DFT results

LaMn₂Ni₃ (P6/mmm) by r2SCAN → theoretical band gap E_g 0.0 eV
Ga₂HfCl₄F₂ (C2/m) by HSE06 → theoretical direct band gap 4.44 eV, bandgap calculated with spin–orbit coupling (SOC) 4.25 eV, theoretical spin-orbit-corrected direct band-gap energy 4.43 eV
Ca₂VIr₃ (P6₃/mmc) by r2SCAN → electronic density of states N(E_F) with SO coupling 0.60 per eV per atom, cohesive energy including spin-orbit coupling 5.20 eV per atom
YMgTe₂ (Amm2) by r2SCAN+rVV10 → ΔH_f -1.3 eV per atom
LaRuZn₃ (P2₁/m) by r2SCAN → σ_abs/V for a small spherical nanoparticle in water at λ = 400–700 nm 13 μm²/μm³, σ_abs/V for a small spherical nanoparticle in water at λ = 700–1350 nm 4.6 μm²/μm³
Hf₆CoSb₂ (P-62m) by r2SCAN → electronic density of states N(E_F) with SO coupling 0.54 per eV per atom
SrLaPt₄ (F-43m) by r2SCAN → orbital-resolved DOS at E_F for Sr 4d (eV⁻¹ per Sr atom) 0.31, orbital-resolved DOS at E_F for La 5d (eV⁻¹ per La atom) 0.66, orbital-resolved DOS at E_F for La 4f (eV⁻¹ per La atom) 0.084, orbital-resolved DOS at E_F for Pt 5d (eV⁻¹ per Pt atom) 0.54
Dy₂Ir₃Ge₅ (Ibam) by r2SCAN → shear modulus of elasticity 56.9 GPa, Young's modulus (Y) 152 GPa, Poisson's coefficient ν 0.34, density 11.8 g/cm³, hydrostatic bulk modulus 154 GPa, universal elastic anisotropy index 0.37
NaTlNpF₆ (P-31c) by r2SCAN+U → magnetization M 0.3 μ_B/atom
Tl₃Tm₂BiTe₆ (C2/m) by r2SCAN+rVV10 shifted to the HSE06 gap (remark: 4f levels left out) → theoretical absorption onset energy minus bandgap 0.94 eV, threshold energy for direct absorption of 10 per micrometer 2.21 eV, direct absorption coefficient at 589 nm 6.2 per μm, ideal solar cell efficiency for a 0.5 μm thick absorber with direct absorption only 10.3 %
PrHf3F15 (R3m) by r2SCAN shifted to the HSE06 gap → refractive index n (λ → ∞) 1.52, ε_∞ 2.31, 589 nm refractive index 1.53, long-wavelength birefringence 0.014, refractive-index anisotropy at 589 nm 0.014, ν_d 90
Ti2FeCoSb2 (P-4m2) by r2SCAN → average net Bader charge per Ti atom 1.32 e, average net Bader charge per Fe atom -0.63 e, average net Bader charge per Co atom -0.91 e, average net Bader charge per Sb atom -0.55 e
Ag₂AuGeTe₄ (I-42m) by r2SCAN+rVV10 → electron occupation of the 4p subshell per germanium atom 2.4, electron occupation of the 5s subshell per tellurium atom 1.8, mean energy of the filled tellurium 5s states measured from the Fermi level -11.45 eV, electron occupation of the 5p subshell per tellurium atom 4.4, mean energy of the filled tellurium 5p states measured from the Fermi level -2.89 eV
SrPd2Pt (R-3m) by r2SCAN → ΔH_f -0.6 eV per atom
NaGdMgWO₆ (P2₁) by r2SCAN → average net Bader charge per Na atom 0.89 e, average net Bader charge per Gd atom 2.18 e, average net Bader charge per Mg atom 1.77 e, average net Bader charge per W atom 3.12 e, average net Bader charge per O atom -1.33 e
Ti₈FeNi₃ (P4/mmm) by r2SCAN → mean Bader atomic volume of titanium 12.4 Å³, mean Bader atomic volume of iron 17.7 Å³, mean Bader atomic volume of nickel 17.7 Å³
K₃NpO₄(OH)₂ (Pccn) by r2SCAN → hole mass along the b-axis 4.3 m₀, effective mass of holes in the c direction 5.3 m₀, a-axis hole mass m_h,a 6.1 m₀
SrSiF6 (R-3) by r2SCAN → elastic tensor component C11 32.3 GPa, elastic tensor component C12 -3.7 GPa, elastic tensor component C13 8.8 GPa, elastic tensor component C33 46.6 GPa, elastic tensor component C44 27.6 GPa, elastic tensor component C14 -11.6 GPa
Zr₆Zn₂₃C (Fm-3m) by r2SCAN → volume 15 Å^3/atom
Ag₃AuIn₈ (Pm-3m) by r2SCAN (remark: metallic, and in good metals electrons carry most of the heat) → ratio of bulk to shear moduli (K/G) 2.98, longitudinal acoustic velocity 3.17 km s⁻¹, speed of sound (transverse waves) 1.53 km s⁻¹, mean sound speed 1.72 km s⁻¹, T_D 177 K, minimum lattice contribution to the thermal conductivity 0.42 W m⁻¹ K⁻¹
Na₃O(OH) (Ima2) by HSE06 → theoretical direct band gap 2.80 eV, bandgap calculated with spin–orbit coupling (SOC) 2.75 eV
C₈H₂Br₄S₂ (C2/c) by r2SCAN+SOC → hole-band spin splitting 0.00 meV, linear-in-k valence-band spin-splitting parameter 0.00 eV Å, conduction-band spin splitting Δ_c 0.00 meV, CB spin-splitting coefficient α 0.00 eV Å
BaLa₂Cr₂TiO₉ (Cmmm) by HSE06 → theoretical band gap E_g 3.5 eV
ZrRh₃In₂ (Cmmm) by r2SCAN → spectral reflectance R(λ) at 450 nm 44 %, spectral reflectance R(λ) at 550 nm 44 %, spectral reflectance R(λ) at 633 nm 46 %, spectral reflectance R(λ) at 650 nm 46 %